DFT results

* Ca5Ir3O12 (space group P-62m): r²SCAN N(EF) including spin-orbit coupling 0.14 per eV per atom
* Bi5 Sb1 Sr8 (space group #82): r2SCAN+rVV10 N(EF) including spin-orbit coupling 0.42 per eV per atom
* Co1 O6 Rh1 Ta1 (space group #102): r2SCAN+U N(EF) including spin-orbit coupling 0.06 per eV per atom
* SrLa5Bi6 (space group C2/m): r2SCAN+rVV10 N(EF) including spin-orbit coupling 0.31 per eV per atom